Simulation summary

We ran PBEsol on r²SCAN+rVV10 geometries on a vacuum-separated ZrO₂ (010) slab containing 6 cation layers and constructed from the monoclinic structure (space group P21/c) (with 2 H2O taken up on each face per 27 Å² cell) (remark: the same calculation in r2SCAN+rVV10 missed its lab check) and found that its γ_surf (mean of both faces, relative to the crystal and free H2O at 0 K) is -0.20 J/m^2 and its ΔE per adsorbed H₂O with respect to the clean film (negative when adsorption is favored) is -1.278 eV.
We ran r²SCAN on r²SCAN+rVV10 geometries on a freestanding Hf₀.₅Zr₀.₅O₂ membrane with (100) faces and 5 cation layers, derived from the centrosymmetric Pbcn polymorph (indexed on a 4.9 × 5.7 × 5.2 Å cell, Hf and Zr in alternate planes, bare) (remark: not checked against measurements) and found that its γ_surf (mean of both faces) is 2.04 J/m^2, its excess energy over the monoclinic bulk crystal (space group P21/c) is 860.9 meV per cation, its bulk energy difference ΔE, parent phase minus monoclinic (P21/c) phase is 107.4 meV per cation and its absolute vacuum-level difference between the two surfaces is 0.00 eV.
We ran r²SCAN on r²SCAN+rVV10 geometries on a free-standing (110) film of 8 cation layers cut from polar orthorhombic (Pca21) HfO2 (polar axis c, at +1.5% biaxial strain, bare) (remark: not checked against measurements) and found that its γ_surf (mean of both faces, relative to the equally strained crystal) is 1.74 J/m^2, its E − E_bulk(monoclinic P21/c, unstrained) is 585.8 meV per cation, its excess energy of the equally strained parent bulk over the zero-strain bulk monoclinic polymorph (P21/c) is 75.5 meV per cation and its absolute vacuum-level difference between the two surfaces is 0.00 eV.